formula & space group & method & density [g/cm³] & avg. NN distance r$_{NN}$ [Å] & lattice parameter along the a axis [Å] & lattice parameter c [Å] & ⟨d$_{NN}$⟩ (Ag site, 10-fold coordination) [Å] \\
\hline
PtAg$_2$Cu$_4$ & I4/mmm & r²SCAN & 10.43 & 2.635 & 5.398 & 7.267 & 2.648 \\